Within SCAN, HfSiC₂ (space group P6₃mc, No. 186) (-1.5% biaxial strain in the (0001) plane) is found to have a theoretical energy band gap of 1.08 eV. Within rev-vdW-DF2, GaB₅N₄P₂ (space group Cm, No. 8) is found to have a V/N of 12.7 Å³/atom.